According to DFT (PBE), the sodium lithium sulfide NaLiS₂ in #156 ((0001) biaxial strain, ε = +1%) has a theoretical band gap Eg of 1.19 eV.
According to DFT (PBEsol), antifluorite K₂O in #225 has a theoretical band gap Eg of 1.85 eV.
At the revTPSS level, CoNi3Si8 in Pmmm (+1.5% biaxial strain in the (001) plane) shows a theoretical band gap Eg of 0.00 eV.
At the GW (G0W0 from LDA) level, h-BN shows a theoretical band gap Eg of 4.91 eV. In the lab, BN (P63/mmc) shows a band gap of 5.95 eV (hexagonal, single crystal, direct, estimated from experiment).
According to HSE06@PBE, Al₄PSb₃ in #25 ((001) in-plane biaxial strain of +2%, no out-of-plane cell relaxation) has a theoretical band gap Eg of 1.23 eV.
According to HSE06@PBE, a two-dimensional crystal of BiSn₂PCl₂ has a theoretical band gap Eg of 1.00 eV.
According to PW91, dhcp Al ((0001) biaxial strain, ε = +3%) has a theoretical band gap Eg of 0.00 eV. Measurements on unstrained Al (Fm-3m) find a band gap of 0 eV (a metal, no gap).
At the DFT (PBE) level, the gallium aluminum phosphide GaAl₂P₃ in #9 ((010) biaxial strain, ε = +1.2%) shows a theoretical band gap Eg of 1.59 eV.